First-principles data

ThHfN2 (R-3m, No. 166) by DFT (r2SCAN) => middle principal plasma frequency normalised by the highest 1
ZrPtP (P-6m2, No. 187) by DFT (r2SCAN) => solar absorption efficiency of a flat surface 52 %, plasmonic quality factor −ε1/ε2 at 633 nm 0.00, spectral reflectance at 633 nm 47 %, visible light transmittance of a film 10 nm thick 25 %, polarised reflectance contrast ΔR at 633 nm 2 points
Sr4Pt4GeP3 (R3, No. 146) by r2SCAN, harmonic => r2SCAN-calculated lowest optical vibrational frequency at Γ (minus sign for imaginary modes) 63 1/cm, r2SCAN wavenumber of the highest optical mode at Γ excluding the non-analytical term 369 1/cm, lowest r2SCAN phonon frequency at zone-boundary points q = G/2 (negative if imaginary) 46 1/cm, max. imag. phonon freq. (r2SCAN, listed as negative, 0 if none) 0 1/cm, upper limit of the r2SCAN phonon spectrum 378 1/cm, first moment of the normalized r2SCAN phonon density of states 157 1/cm
Mg3Pd4Ga (Im-3m, No. 229) by DFT (PBEsol) => crystallographic density Dx 7.83 g/cm3, total DOS at the Fermi energy 0.39 per eV per atom
NaCl-type ScSe by r2SCAN+rVV10 => net spin moment 0.00 μB per atom
Ac2Br5Cl (Amm2) by r2SCAN+rVV10 => enthalpy of formation -2.45 eV per atom
KLaHg2Se4 (P-3m1, No. 164) by r2SCAN+rVV10 => effective hole mass mh* along the direction of largest mass 1.55 m0, splitting between the top two valence bands at the VBM 0.00 eV, smallest splitting between the lowest and next conduction bands near the conduction band minimum 0.71 eV, smallest separation ΔE_min to the next band for near-edge hole states 0.00 eV, energy separation between the CBM and the opposite-spin conduction band edge 0.00 eV, abs(Ev↑ − Ev↓) 0.00 eV
alpha-TiO by r2SCAN, from the Fermi surface => mean intraband plasma frequency 0.86 eV
SrPb2I6 (P-31m, No. 162) by r2SCAN+rVV10 => crystallographic density Dx 5.37 g/cm3, formation energy with respect to competing phases 4 meV atom⁻¹
TeO3 (R-3c, No. 167) by DFT (r2SCAN) => effective hole mass mh* along the direction of largest mass 4.04 m0, minimum same-k energy spacing between the topmost valence band and the next near the valence band maximum 0.10 eV, smallest splitting between the lowest and next conduction bands near the conduction band minimum 4.98 eV
Cr2SeSCl2 (Pmm2, No. 25) by r2SCAN+rVV10, averaged at 300 K => average hole effective mass 0.61 m0
TaSeS (P3m1) by r2SCAN, from the Fermi surface => mean intraband plasma frequency 4.63 eV